Calculations on a neutral H interstitial in In4Se3S (P3m1) (32-atom cell) with DFT-LDA (remark: doubtful: the moment doesn't fit the electron count, so bands are partly filled on this k-mesh) yield a net spin magnetization integrated over the cell of 0.554 μB and a maximum atom-resolved spin moment of 0.078 μB.

Calculations on a neutral Sc vacancy (VSc) in Sc2CrSbO8 (No. 65) (24-atom cell) with r2SCAN meta-GGA yield a net spin magnetization integrated over the cell of 0.967 μB.

Calculations on a neutral N interstitial (N(i)) in Cr-Al compound CrAl7 (No. 225) (32-atom cell) with rev-vdW-DF2 (remark: doubtful) yield a net spin magnetization integrated over the cell of 10.76 μB.

With GGA-PBEsol, we obtain for a neutral Si-on-S antisite (5-fold site) in Ca2SiS4 (Ama2) (28-atom cell) a net spin magnetization integrated over the cell of 2 μB and a maximum atom-resolved spin moment of 0.405 μB.